According to HSE06 hybrid DFT, an unsaturated bond on a Si atom bonded to three other Si atoms, close to the interface of HfSiO4 on Si(001) (0.6 Å into the Si from interface 1, the upper (001) face of Si against HfSiO4, total charge +1, reaction: Si-H → bare Si + H in a nearby bond) (remark: one path at one site in one model; this method missed its lab check) has an energy of the transition state relative to the neutral passivated site alone and a hole at the valence edge of Si of 2.20 eV and an energy of the final state relative to the neutral passivated site alone and a hole at the valence edge of Si of 1.26 eV.